Compound & Symmetry & Functional & Result \\
\hline
Cs2KFe2S4 & C2/m & r²SCAN & largest atomic moment 3.34 μB; magnetisation 0.00 T; lead of parallel spins over the best other order -210 meV per magnetic atom \\
LaCeNi$_{4}$As$_{4}$ & P4/mmm, no. 123 & r²SCAN & largest atomic moment 0.86 μB; magnetisation 0.00 T; size of the spin polarisation at Fermi level 0.0 %; lead of parallel spins over the best other order -11 meV per magnetic atom \\
LaNiO$_{3}$ & Pnma, no. 62 & r²SCAN & largest atomic moment 0.98 μB; magnetisation 0.21 T; size of the spin polarisation at Fermi level 100 %; lead of parallel spins over the best other order 13 meV per magnetic atom \\
MnVF$_{6}$ & R$\bar{3}$, no. 148 & r²SCAN & largest atomic moment 4.03 μB; magnetisation 0.68 T; lead of parallel spins over the best other order 11 meV per magnetic atom \\